DFT results

Within PBEsol, Y2MnRu3Si4 in C222 (remark: doubtful: it relaxed to a cell whose proportions differ from the given one's by over 8%) is found to have an enthalpy of mixing ΔH_mix from the I4/mmm end members YMn2Si2 and YRu2Si2 of 24.57 meV atom⁻¹, a Voigt-Reuss-Hill Poisson ratio ν_VRH of 0.283, a polycrystalline longitudinal sound velocity of 6.263 km s⁻¹, a polycrystalline transverse sound velocity of 3.445 km s⁻¹ and a θ_D from elastic constants of 453.2 K.
Within PBEsol, Y2Mn3RuSi4 in C222 (remark: doubtful: it relaxed to a cell whose proportions differ from the given one's by over 8%) is found to have an enthalpy of mixing ΔH_mix from the I4/mmm end members YMn2Si2 and YRu2Si2 of 18.15 meV atom⁻¹, a Voigt-Reuss-Hill Poisson ratio ν_VRH of 0.284, a polycrystalline longitudinal sound velocity of 6.465 km s⁻¹, a polycrystalline transverse sound velocity of 3.553 km s⁻¹ and a θ_D from elastic constants of 473.4 K.